Simulation summary

* a-SiO2 with an OH site density of 4.1 sites/nm², reaction [C11H19O2]* + Ru(tmm)(CO)3 → [C11H19O2]Ru(tmm)(CO)2* + CO (Ru(tmm)(CO)3 = tricarbonyl(trimethylenemethane)ruthenium) at a full inhibitor layer of 2,2,6,6-tetramethyl-3,5-heptanedione (enol) (bound by Hthd + OH* → C11H19O2* + H2O; 1.4 per nm²), less one molecule per cell,, cell footprint 1.45 nm²: rev-vdW-DF2//r2SCAN+rVV10 (remark: not checked against measurements; from a constrained structure, not a true saddle; one patch of a glass that a learned potential made; the slab has a lower form) E_TS relative to the separated reactants 3.53 eV, energy barrier with respect to the adsorbed state 4.23 eV